formula & system & method & remark & result \\
\hline
gaseous Hf(C7H15N2O)4 (C7H15N2O has SMILES CCN(C)C([O-])=NC(C)C) & from the crystal with space group P21/c, 4 formula units per primitive cell & rev-vdW-DF2 & - & dipole moment magnitude 0.76 D; mean bond length ⟨d(Hf–O)⟩ 2.199 angstrom; mean bond length ⟨d(Hf–N)⟩ 2.275 angstrom \\
gas-phase dissociative ionization e⁻ + SiEt2Cl2 → SiEtCl2 + C2H5⁺ + 2 e⁻ & - & CCSD(T)//ωB97X-D3(BJ) & not checked against measurements & thermodynamic energy threshold E$_{thr}$ at 0 K 11.94 eV \\